Computed values

| compound | symmetry | case | method | result |
|---|---|---|---|---|
| Hf$_6$MoSi | Pm$\bar{3}$ | - | r2SCAN meta-GGA | density of states within about 0.2 eV of the Fermi level 1.597 states/eV per atom |
| WSb$_4$ | C2/c | - | rMS-RPBEl | density of states within about 0.2 eV of the Fermi level 0.393 states/eV per atom |
| IrPdGe | P4/nmm | ε$_{biax}$ = +1% in the (100) plane | DFT (PBEsol) | volume 15.5 Å³ per atom |
| ZnAg$_2$Mn$_2$O$_6$ | R$\bar{3}$ | - | HSE12s | largest spin moment on one atom 3.190 μB |